First-principles data

* TiSi₄C₅ (P3m1): PET-OMat-S (machine-learned potential) (remark: without LO-TO splitting) highest Γ-point phonon frequency 871 cm-1
* WMoS₃Se, 2D sheet: PBE0@PBE (remark: doubtful) E_vac − E_CBM 3.6 eV
* NiAs-type molybdenum mononitride, +1% uniaxial strain along [0001], other dimensions held: DFT (PBEsol) lowest zone-centre optic mode frequency (negative when imaginary) 114.2 cm-1
* ReO3-type tungsten trioxide, +3% uniaxial strain along [111], other dimensions held: GW (G₀W₀@PBE) calculated energy gap 0.8 eV; vs experimental value: unstrained WO3 (phase not stated): band gap 2.8 eV (indirect, approximate)
* PbSnTe₂ (R3̄m): DFT (PBE) calculated energy gap 0.4 eV
* SiGe (Pmma): DFT (PBEsol) lattice constant a 3.925 angstrom, lattice constant b 3.934 angstrom, lattice parameter c 5.555 angstrom, ρ 3.900 g/cc, mean nearest-neighbour distance 2.388 angstrom
* Pd2GeSi (P21), -0.8% biaxial strain in the (001) plane: PET-OMAD-S (machine-learned potential) (remark: doubtful: it relaxed to a cell whose proportions differ from the given one's by over 8%) strain energy per atom 0.943 meV atom⁻¹, average in-plane normal stress (+ tensile, − compressive) -1.146 GPa
* VAl (P-6m2): LAK electronic DOS in a window of about ±0.2 eV centered on the Fermi energy 0.565 states/eV per atom, mean magnitude of the group velocity on the Fermi surface 3.871 10⁵ m/s